Simulation summary

We ran HSE on the (101̄1) facet of Ru₃Sb₂Zr₂ (space group R3m) (Zr termination above Ru, Sb, Ru, Zr and Ru, from the bulk band edges) and found that its ionization energy is 3.10 eV. When a magnesium-for-copper substitution in BaCuFSe (space group P4/nmm) is calculated with r²SCAN with HSE06 band edges, the zero phonon line (hole capture at charge -1) is 2.20 eV, the relaxation energy (hole capture at charge -1) is 0.69 eV, the mean phonon energy (hole capture at charge -1) is 19 meV, the lower bound on the Huang Rhys factor (hole capture at charge -1) is 36.4, the classical barrier to nonradiative capture (hole capture at charge -1) is 0.83 eV and the emission peak if radiative (hole capture at charge -1) is 1.51 eV. When C12H2AgBr2N4 (space group P-1) is calculated with r²SCAN+rVV10, the energy above hull is 478 meV/atom, the cohesive energy is 5.49 eV/atom and the density is 2.80 g/cm³. We ran HSE on O vacancy in HfZrO4 (space group P21) (site 2a at 0.43 0.14 0.37) (remark: further charges may be stable) and found that its transition level above valence band (+2/+1) is 3.66 eV, its transition level below conduction band (+2/+1) is 2.07 eV, its transition level above valence band (+1/0) is 4.10 eV, its transition level below conduction band (+1/0) is 1.63 eV, its transition level above valence band (0/-1) is 5.05 eV and its transition level below conduction band (0/-1) is 0.68 eV.